First-principles data

crystal & symmetry & case & functional & remark & result & observed \\
\hline
FeCoNi & I4mm & - & WC & - & density of states within about 0.2 eV of the Fermi energy 1.077 states/eV per atom; average Fermi velocity 2.715 10⁵ m/s; spin polarization P close to the Fermi level -68.41 %; maximum atom-resolved spin moment 2.560 μ_B & - \\
γ-GaSe & R3m & neutral point defect $\mathrm{Vac_{Se}}$ (site 1 of 2), 28-site supercell, μ_Ga at the Ga-rich limit & PBE+D3(BJ) & - & ΔE$_f$ 1.63 eV & - \\
monoclinic Li$_2$CO$_3$ & - & (001) surface, d$_{slab}$ = 5.6 Å & GGA-PBE & doubtful: it includes the strain energy of another functional's geometry & surface energy 0.18 J/m^2 & - \\
AgInTe2 & I-42d & - & r²SCAN & - & lattice constant a 6.515 Å; c-axis lattice parameter 12.84 Å; ρ 5.826 g/cm^3; mean NN distance 2.801 Å; shortest interatomic distance 2.794 Å & a = 6.43, c = 12.64 Å (chalcopyrite, polycrystal, X-ray powder diffraction), density 6.12 g/cm³ (chalcopyrite, X-ray) \\
ordered LiBr$_{0.75}$Cl$_{0.25}$ & Pm$\bar{3}$m & - & GGA-PBE & - & volume per atom 20.2 Å³ per atom & - \\
PdWO4 & Cmmm & sheet, 2 layers & rev-vdW-DF2 & doubtful & density of states within about 0.2 eV of the Fermi energy 0.243 states/eV per atom & - \\
Mn$_2$AsPO$_8$ & Amm2 & - & GGA-PBE & - & volume per atom 11.7 Å³ per atom & - \\
BeBr$_2$ & Ibam & - & PBEsol+D3(BJ) & - & calculated maximum gap around the Fermi energy 5.161 eV; calculated HOMO-LUMO energy gap ΔE$_{HL}$ 5.161 eV & - \\